{"compound": "amorphous mixed oxide of indium, gallium and zinc in the atomic proportions 4:2:3", "system": "O atom (bonded to 2 In, 1 Ga and 1 Zn; 3.61 Å from the defect) at interstitial H (charge +1; as a hydroxyl; nearest metals Zn at 2.4 Å, In at 2.4 Å, In at 2.7 Å, In at 2.8 Å and In at 3.0 Å)", "method": "r²SCAN", "remark": "not checked against measurements; a learned potential made the glass; without the cell's charged background, about 0.2 eV higher per unit of positive charge; with the core hole its sign may differ", "initial-state chemical shift of the O 1s binding energy from its mean in the defect-free film [eV]": 0.51, "defect-induced initial-state shift in the O 1s binding energy of the same atom [eV]": 0.23}
{"compound": "clean Ge(100)-p(2×2) with buckled dimers", "system": "C atom (in C3H9Si; bonded to 3 H and Si; one of 3 alike) of the adsorbed product of the step SiMe3(NMe2) → SiMe3* + NMe2*, coverage 0.78 per nm²", "method": "PBEsol ΔSCF on r2SCAN+rVV10 geometries", "remark": "not checked against measurements; the product may have lower forms", "C 1s core-level shift relative to C bonded to 3 H and one Si in gas-phase SiMe3(NMe2) [eV]": -1.03}